DFT results

PdPt2AsTe (No. 11)
functional: r²SCAN
mean atomic volume: 19.3 Å³ per atom

Sb2InSn (P4/mmm)
functional: HSE
VRH shear modulus G: 22.53 GPa
aggregate Young's modulus Y (VRH): 59.71 GPa
elastic tensor component C11: 86.83 GPa
elastic tensor component C12: 61.17 GPa
elastic tensor component C13: 28.84 GPa
elastic tensor component C33: 102.2 GPa

C7H4NiO2S7 (No. 15), at 1 gigapascals
functional: DSH
theoretical E_gap: 1.05 eV

Rb3SbF6 (R3), -2% biaxial strain in the (0001) plane
functional: SevenNet-l3i5 (machine-learned potential)
energy relative to the unstrained structure: 2.742 meV per atom
average in-plane stress (tensile positive): -0.969 GPa